Computed values

an isolated pair of neutral Rb and Ag atoms, lowest electronic state found, head-on collision, by centre-of-mass energy
functional: scalar-relativistic MP2
remark: not checked against measurements
minimum internuclear distance at a collision energy of 1000 eV: 0.672 Å
minimum internuclear distance at a collision energy of 3000 eV: 0.4743 Å

disilicon dinitride oxide (Si2N2O) (space group Cmc21), F replacing O adjacent to antisite O on the N sublattice, charge -2, atom: Si with 1 O at 1.76 Å, 1 F at 1.81 Å, 2 N at 1.94 to 1.97 Å and 2 Si at 2.38 to 2.40 Å, 1.2 Å from the defect
functional: DFT (r2SCAN)
net Bader charge on Si in the ground state: 2.70 e
shift in the QTAIM atomic charge of Si from its value in the defect-free crystal: -0.43 e

[Cu(SO4)2(H2O)4]²⁻ anion in water, octahedral, doublet, ligand bound by 2 sulfuryl O; ligand, in any protonation state: sulfate
functional: ωB97M-V/SMD//B3LYP-D4 with no outer waters
Cu IAO atomic charge: 1.42 e
mean intrinsic atomic orbital (IAO) charge per SO4 ligand: -1.68 e
average IAO charge per water ligand: -0.01 e
net atomic charge of the most positive H from IAO population analysis: 0.425 e
integrated spin density on Cu: 0.78

gaseous SnMeCl3, name: trichloro(methyl)tin
functional: binary-encounter-Bethe (BEB) theory on Hartree-Fock orbitals with an ωB97M-V threshold
remark: not checked against measurements
total electron ionization (EI) cross-section maximum: 15.0 Å²
incident electron energy at maximum ionization cross section: 70 eV

second transition state in the aqueous cleavage of the Al-N bond of Al(OH)2(H2O)-NHAl(OH)2(H2O) (a cluster model of AlN) by NH2OH (by its O), 3 further explicit waters, etchant at 1 mol/L, a path on which the metal first binds the new group; at this point: Al-N breaks
functional: ωB97M-V/SMD//B3LYP-D4
Wiberg bond index of the Al–N bond to the leaving group: 0.13
intrinsic atomic orbital (IAO) charge on the Al center: 1.50 e
charge of the departing N atom in the intrinsic atomic orbital basis: -1.07 e

a-Si3N4 slab terminated by NH2 (4.3 nm⁻²) and NH (4.3 nm⁻²), WOCl4 adsorbed, 1.16 nm² supercell, gas pressure 10 Pa
functional: transition-state theory on HSE06-D3(BJ)//r²SCAN+rVV10
remark: not checked against measurements; includes a surface proton's move; one patch of a glass that a learned potential made; the slab has a lower form
log10 of the equilibrium fractional coverage by the intact molecule at 250 °C, ignoring reactions: 0.0

α-aluminum oxide, interstitial Cu, charge state +1, free-carrier scattering neglected, defect concentration 1 × 10²⁰ cm⁻³, directionally averaged
functional: PBEsol (partly with r²SCAN force constants) + T-matrix and Boltzmann transport
remark: the same calculation in r2SCAN missed its lab check on dopants that give free carriers; the defect's scattering is probably a little low; rough, as an atom is too loosely held to be harmonic
κph at T = 200 K: 48.4 W/(m K)
κph at T = 400 K: 21.2 W/(m K)
κph at T = 600 K: 14.3 W/(m K)

the gas-phase reaction InMeCl2 → InMeCl + Cl
functional: PBE0-D3(BJ)
reactant In-Cl distance to the leaving group: 2.325 Å
total WMBO to the leaving ligand: 0.89
relaxed force constant of the dissociating bond: 204 N/m
atoms-in-molecules (AIM) charge on the leaving ligand in the reactant: -0.60 e
vertical bond dissociation energy, electronic energy only: 394 kJ/mol

a free-standing (100) film of 8 cation layers cut from tetragonal (P42/nmc) HfO2, indexed on a 3.6 × 3.6 × 5.2 Å cell, with 3 H2O taken up on each face per 37 Å² cell
functional: r²SCAN on r²SCAN+rVV10 geometries
remark: the same calculation in r2SCAN+rVV10 missed its lab check; it may have no barrier to the lower form; rough, as the bare film leaves this phase; only metastable
adsorption energy per H2O relative to the bare film (negative if favorable): -1.223 eV

F at the Σ3 (111)[1-10] symmetric tilt grain boundary in fcc Ir, substituting for Ir 2.2 Å from the boundary plane, one solute atom per 0.77 nm²
functional: DFT (r2SCAN)
remark: this method missed its lab check
impurity segregation energy with respect to the substitutional position in bulk Ir (negative = attractive): -0.18 eV

hydrogen–silver neutral-atom pair in isolation, b = 0 trajectory on the lowest electronic state found, as a function of relative translational energy
functional: scalar-relativistic r²SCAN
remark: not checked against measurements
minimum internuclear distance at a collision energy of 1000 eV: 0.1944 Å
minimum internuclear distance at a collision energy of 3000 eV: 0.1044 Å

surface reaction CH3CH* → CH2CH* + H* on the Si-terminated IrSi(011) surface (axes b < a < c)
functional: rev-vdW-DF2
C-H separation at the saddle point for the dissociating bond: 1.60 Å
imaginary frequency of the transition state (magnitude, rigid slab): 790 cm^-1
Bader charge on the adsorbate in the transition state (net): -0.66 e
ZPE correction to Ea,fwd: -0.19 eV